chalcopyrite-type LiPN₂, +2% [100] uniaxial strain | PBEsol | bulk modulus: 132 GPa